DFT results

According to PBEsol on HSE06 geometries, S on O's site in bixbyite In2O3 (space group Ia-3) (charge +3, spin 1/2, about C1 symmetry, nucleus: In with 5 O at 2.07 to 2.20 Å and 1 S at 2.61 Å, 2.61 Å from the atom with the most spin) (remark: this charge is never the stable one) has an indium-115 quadrupole coupling constant eQV_zz/h of 150 MHz and a Voronoi spin population of the atom of -0.001 electrons.